Computed values

r²SCAN gives the rock-salt hafnium carbide (0 0 1) surface (d$_{slab}$ = 4.6 Å) a calculated energy gap of 0.0 eV.
PBEsol predicts that the AuRbO$_2$ (1 0 0) surface in Cmcm, #63 (d$_{slab}$ = 11.8 Å) has a calculated energy gap of 1.0 eV.